DyO6Rb3Tb2 (space group C2/m) was studied in r2SCAN, where its avg. Bader vol. (Rb) equals 23.0 Å3, its avg. Bader vol. (Tb) equals 14.4 Å3, its avg. Bader vol. (Dy) equals 13.9 Å3 and its avg. Bader vol. (O) equals 15.8 Å3. O24P6SnV5 (space group P1) was studied in r2SCAN+U, where its avg. Bader vol. (Sn) equals 9.6 Å3, its avg. Bader vol. (V) equals 9.0 Å3, its avg. Bader vol. (P) equals 2.8 Å3 and its avg. Bader vol. (O) equals 15.1 Å3. Within r2SCAN, FeCo6Ni (space group Amm2) is found to have an avg. Bader vol. (Fe) of 10.3 Å3, an avg. Bader vol. (Co) of 10.8 Å3 and an avg. Bader vol. (Ni) of 11.1 Å3. Within r2SCAN, AgGa3Y (space group I-4m2) is found to have an avg. Bader vol. (Y) of 17.1 Å3, an avg. Bader vol. (Ag) of 20.8 Å3 and an avg. Bader vol. (Ga) of 19.0 Å3. Within r2SCAN, Pd6CuZn2 (space group P42/mnm) is found to have an avg. Bader vol. (Pd) of 15.8 Å3, an avg. Bader vol. (Cu) of 10.8 Å3 and an avg. Bader vol. (Zn) of 10.9 Å3. Ba3SrTe4 (space group Cmmm) was studied in r2SCAN+rVV10, where its avg. Bader vol. (Ba) equals 29.4 Å3, its avg. Bader vol. (Sr) equals 21.7 Å3 and its avg. Bader vol. (Te) equals 55.8 Å3. Within r2SCAN, Ti4WZn3 (space group P4/mmm) is found to have an avg. Bader vol. (Ti) of 11.5 Å3, an avg. Bader vol. (W) of 22.4 Å3 and an avg. Bader vol. (Zn) of 18.8 Å3. Within r2SCAN, K3CmO3 (space group Imma) is found to have an avg. Bader vol. (K) of 21.7 Å3, a mean Bader volume per curium atom of 21.9 Å3 and an avg. Bader vol. (O) of 18.6 Å3. Within r2SCAN, Mg8ZnIn5 (space group I-4) is found to have an avg. Bader vol. (Mg) of 8.8 Å3, an avg. Bader vol. (Zn) of 43.6 Å3 and an avg. Bader vol. (In) of 41.9 Å3. Within r2SCAN, tetragonal MgMoO6Sr2 is found to have an avg. Bader vol. (Sr) of 15.8 Å3, an avg. Bader vol. (Mg) of 4.4 Å3, an avg. Bader vol. (Mo) of 8.2 Å3 and an avg. Bader vol. (O) of 13.1 Å3. Au6InMn (space group P4/mmm) was studied in r2SCAN, where its avg. Bader vol. (Mn) equals 11.2 Å3, its avg. Bader vol. (Au) equals 19.2 Å3 and its avg. Bader vol. (In) equals 15.6 Å3. Br3ClPbRb2 (space group Immm) was studied in r2SCAN+rVV10, where its avg. Bader vol. (Rb) equals 32.3 Å3, its avg. Bader vol. (Pb) equals 23.0 Å3, its avg. Bader vol. (Br) equals 46.8 Å3 and its avg. Bader vol. (Cl) equals 35.1 Å3. Within r2SCAN, Ag7In2Sr3 (space group R-3m) is found to have an avg. Bader vol. (Sr) of 20.7 Å3, an avg. Bader vol. (Ag) of 24.9 Å3 and an avg. Bader vol. (In) of 24.1 Å3. La2Nb2O5Se2 (space group I4/mmm) was studied in r2SCAN, where its avg. Bader vol. (La) equals 18.8 Å3, its avg. Bader vol. (Nb) equals 11.1 Å3, its avg. Bader vol. (O) equals 15.0 Å3 and its avg. Bader vol. (Se) equals 29.0 Å3. Ge2Sc3Zn4 (space group P-62m) was studied in r2SCAN, where its avg. Bader vol. (Sc) equals 11.8 Å3, its avg. Bader vol. (Zn) equals 16.9 Å3 and its avg. Bader vol. (Ge) equals 24.4 Å3. Within r2SCAN+rVV10, Ag3Br2Cl2 (space group P-1) is found to have an avg. Bader vol. (Ag) of 18.3 Å3, an avg. Bader vol. (Br) of 30.6 Å3 and an avg. Bader vol. (Cl) of 24.6 Å3. Within r2SCAN, Sm3GaC (space group Pm-3m) is found to have an avg. Bader vol. (Sm) of 21.5 Å3, an avg. Bader vol. (Ga) of 41.7 Å3 and an avg. Bader vol. (C) of 17.4 Å3. Within r2SCAN, AcCl2H (space group P21/m) is found to have an avg. Bader vol. (Ac) of 23.3 Å3, an avg. Bader vol. (H) of 11.2 Å3 and an avg. Bader vol. (Cl) of 30.3 Å3. Within r2SCAN, AsCdPt5 (space group P4/mmm) is found to have an avg. Bader vol. (Pt) of 17.8 Å3, an avg. Bader vol. (Cd) of 13.1 Å3 and an avg. Bader vol. (As) of 12.5 Å3. Within r2SCAN, Mg2MnPt3 (space group Cmmm) is found to have an avg. Bader vol. (Mg) of 5.1 Å3, an avg. Bader vol. (Mn) of 10.5 Å3 and an avg. Bader vol. (Pt) of 23.6 Å3. Y2Pd4AlSn3 (space group P-4m2) was studied in r2SCAN, where its avg. Bader vol. (Y) equals 17.3 Å3, its avg. Bader vol. (Pd) equals 23.9 Å3, its avg. Bader vol. (Al) equals 10.6 Å3 and its avg. Bader vol. (Sn) equals 22.3 Å3. Within r2SCAN+rVV10, C8H9NO6 (space group Pc) is found to have an avg. Bader vol. (C) of 8.3 Å3, an avg. Bader vol. (H) of 3.7 Å3, an avg. Bader vol. (O) of 16.4 Å3 and an avg. Bader vol. (N) of 12.8 Å3. Within r2SCAN, BaNi3Si2 (space group C2/m) is found to have an avg. Bader vol. (Ba) of 26.7 Å3, an avg. Bader vol. (Ni) of 14.0 Å3 and an avg. Bader vol. (Si) of 17.9 Å3. Within r2SCAN, AcCdIO6 (space group P312) is found to have an avg. Bader vol. (Cd) of 14.9 Å3, an avg. Bader vol. (Ac) of 23.4 Å3, an avg. Bader vol. (I) of 8.4 Å3 and an avg. Bader vol. (O) of 15.2 Å3.